CaMgPt$_{2}$Si$_{2}$ [P$\bar{3}$m1, No. 164]
functional: HSE06
calculated energy gap: 0.0 eV

HfPdGa [P$\bar{6}$2m, No. 189]
functional: r2SCAN
perceptual lightness L*: 79
CIELAB a*: -3
b* value: 3
colour coordinate C* (CIELAB): 4